Simulation summary

r²SCAN ΔSCF on r²SCAN+rVV10 geometries gives an F atom (bonded to 2 Hf of the surface) of reacted NF3 (split into NO (with O from the slab, with no bond to the surface) and 3 × F (on Hf)) on fluorinated monoclinic HfO2(001), with 7.6 bridging F per nm² (coverage 0.95 per nm²) (remark: its lab check passed, but had no case like this; one of several forms of this termination; the surface is metastable, as it has a lower form; other products may be lower) a F 1s BE (vs. E_vac of the adsorbate-free surface, one-point calibration to experiment) of 692.01 eV.